Simulation summary

| Formula | Symmetry | System | Theory | Remark | Result |
|---|---|---|---|---|---|
| Li₄Sr₃Ge₂N₆ | C2/m, No. 12 | at 300 kelvin | r²SCAN | - | κ_ph 2.5 W/m·K; monoisotopic lattice thermal conductivity 2.5 W/m·K; κ_ph with boundary scattering for 100 nm grains 2.0 W/m·K; phonon thermal diffusivity 1.0 mm²/s; volumetric specific heat at constant volume 2.48 MJ/(m³ K); heat-capacity-weighted anharmonic phonon linewidth as a percentage of frequency 3.1 |
| Th-Bi compound Th₃Bi₄ | I4̄3d, No. 220 | at 600 kelvin | r2SCAN+rVV10 | - | κ_ph 1.2 W/m·K; monoisotopic lattice thermal conductivity 1.2 W/m·K; κ_ph with boundary scattering for 100 nm grains 1.1 W/m·K; phonon thermal diffusivity 0.96 mm²/s; volumetric specific heat at constant volume 1.30 MJ/(m³ K); heat-capacity-weighted anharmonic phonon linewidth as a percentage of frequency 1.8 |
| magnesium chromium vanadium sulfide Mg₂Cr₃VS₈ | R3̄m, No. 166 | at 600 kelvin | r²SCAN | - | κ_ph ∥ a 3.6 W/m·K; b-axis lattice thermal conductivity 3.6 W/m·K; lattice thermal conductivity along [001] 2.7 W/m·K |
| chromium tungsten oxide CrWO₃ | P2₁/c, No. 14 | at 600 kelvin | r2SCAN+U | - | κ_ph 4.7 W/m·K; monoisotopic lattice thermal conductivity 4.8 W/m·K; κ_ph with boundary scattering for 100 nm grains 3.5 W/m·K; phonon thermal diffusivity 1.4 mm²/s; volumetric specific heat at constant volume 3.43 MJ/(m³ K); heat-capacity-weighted anharmonic phonon linewidth as a percentage of frequency 3.4 |
| Mn-Sn compound Mn₃Sn₂ | Pnma, No. 62 | at 600 kelvin | r²SCAN | metallic, and in good metals electrons carry most of the heat; by PBEsol, their part is 5.6 W/(m K) at 300 K; the lattice part leaves out scattering by electrons, so may be too high | κ_ph ∥ a 1.1 W/m·K; b-axis lattice thermal conductivity 1.1 W/m·K; lattice thermal conductivity along [001] 1.1 W/m·K |
| β-lithium boronitride | - | at 300 kelvin | r²SCAN | - | κ_ph ∥ a 3.0 W/m·K; b-axis lattice thermal conductivity 2.0 W/m·K; lattice thermal conductivity along [001] 2.8 W/m·K |
| CaNbSbO₆ | P3̄1c, No. 163 | at 300 kelvin | r²SCAN | - | κ_ph 6.3 W/m·K; monoisotopic lattice thermal conductivity 6.3 W/m·K; κ_ph with boundary scattering for 100 nm grains 4.3 W/m·K; phonon thermal diffusivity 2.7 mm²/s; volumetric specific heat at constant volume 2.32 MJ/(m³ K); heat-capacity-weighted anharmonic phonon linewidth as a percentage of frequency 2.0 |
| ordered Bi₂Te₁.₅Se₁.₅ | R3m, No. 160 | at 300 kelvin | r2SCAN+rVV10 | - | κ_ph 1.6 W/m·K; monoisotopic lattice thermal conductivity 1.6 W/m·K; κ_ph with boundary scattering for 100 nm grains 1.1 W/m·K; phonon thermal diffusivity 1.2 mm²/s; volumetric specific heat at constant volume 1.27 MJ/(m³ K); heat-capacity-weighted anharmonic phonon linewidth as a percentage of frequency 3.3 |